Calculations on a (11-20)-oriented surface of copper germanate (P-62m) with r2SCAN+U+rVV10 yield a specific surface energy of 0.3 J/m2. Calculations on a (110)-oriented surface of hafnium zirconium carbide HfZrC (Imma) with r²SCAN yield a specific surface energy of 1.9 J/m2. Calculations on a (10-14)-oriented surface of actinium germanide AcGe$_{3}$ (R-3m) with r²SCAN (remark: perhaps lowered by a distortion) yield a specific surface energy of 0.5 J/m2. Calculations on a (001)-oriented surface of TiNiPd intermetallic (P4/nmm) (spin-paired calculation) with r²SCAN yield a specific surface energy of 1.5 J/m2. With r2SCAN+rVV10, we obtain for a (0001)-oriented surface of WBSe$_{3}$ (P-3m1) a specific surface energy of 0.2 J/m2. With r2SCAN+rVV10, we obtain for a (02-21)-oriented surface of thallium titanium oxide Tl$_{8}$TiO$_{6}$ (R-3) (remark: perhaps lowered by a distortion) a specific surface energy of 0.3 J/m2. Calculations on the (10-10) surface of MgO (P-6m2) with r²SCAN (remark: may be polar) yield a specific surface energy of 1.7 J/m2. In the lab, MgO (phase not stated) shows a surface energy of 1.2 J/m² (single crystal, 77 K, approximate mean effective surface energy to initiate cleavage, pre-cracked and tested at -196 C, double-cantilever beam cleavage). Calculations on a (001)-oriented surface of calcium aluminum oxide Ca$_{2}$Al$_{6}$O$_{11}$ (Pnnm) with r²SCAN (remark: may be polar) yield a specific surface energy of 1.8 J/m2. Calculations on the (0001) surface of AlRhO3 (R3c) with r²SCAN (remark: may be polar) yield a specific surface energy of 1.9 J/m2. With r2SCAN+rVV10, we obtain for a (150)-oriented surface of gallium aluminum nitride Ga$_{2}$AlN$_{3}$ (Cmc2$_{1}$) a specific surface energy of 2.3 J/m2. With GGA-PBEsol, we obtain for the (111) surface of Au2CuAl (Fm-3m) a specific surface energy of 1.3 J/m2. Calculations on a (310)-oriented surface of Ca$_{2}$Cu$_{2}$Al intermetallic (Immm) with r²SCAN yield a specific surface energy of 0.9 J/m2. Calculations on a (20-1)-oriented surface of Bi$_{5}$Ag$_{6}$Cs$_{12}$ICl$_{36}$ (C2/m) with r²SCAN (remark: may be polar) yield a specific surface energy of 0.2 J/m2. Calculations on a (110)-oriented surface of Ga$_{8}$CuAg$_{15}$B$_{8}$O$_{32}$ (C2) with r²SCAN yield a specific surface energy of 0.9 J/m2. Calculations on a (01-14)-oriented surface of calcium tin telluride Ca$_{2}$SnTe$_{3}$ (P-3m1) with r2SCAN+rVV10 yield a specific surface energy of 0.4 J/m2. Calculations on a (10-3)-oriented surface of zinc beryllium selenide ZnBe$_{4}$Se$_{5}$ (P2$_{1}$) with r2SCAN+rVV10 yield a specific surface energy of 0.6 J/m2. Calculations on a (101)-oriented surface of sulfuryl fluoride (Fmm2) with r2SCAN+rVV10 yield a specific surface energy of 0.1 J/m2. Calculations on a (331)-oriented surface of PtTlPb intermetallic (F-43m) with r2SCAN+rVV10 yield a specific surface energy of 0.8 J/m2. With r²SCAN, we obtain for a (111)-oriented surface of silver bismuth fluoride AgBiF$_{4}$ (I4$_{1}$/amd) a specific surface energy of 0.4 J/m2. With r²SCAN, we obtain for a (01-11)-oriented surface of Mg$_{3}$Nd$_{6}$GeSe$_{14}$ (P3) a specific surface energy of 0.6 J/m2. With r2SCAN+rVV10, we obtain for a (110)-oriented surface of In$_{2}$K$_{2}$GeSe$_{6}$ (Cc) a specific surface energy of 0.3 J/m2. With r²SCAN, we obtain for a (100)-oriented surface of palladium aluminum oxide Pd$_{2}$AlO$_{6}$ (Pbcn) a specific surface energy of 1.4 J/m2. Calculations on a (11-20)-oriented surface of magnesium nickel indium nitride MgNi$_{21}$In$_{6}$N$_{7}$ (R-3) (spin-paired calculation) with r²SCAN yield a specific surface energy of 1.6 J/m2. Calculations on a (100)-oriented surface of GaBeSiN$_{3}$ (Cc) with r²SCAN (remark: may be polar) yield a specific surface energy of 2.4 J/m2.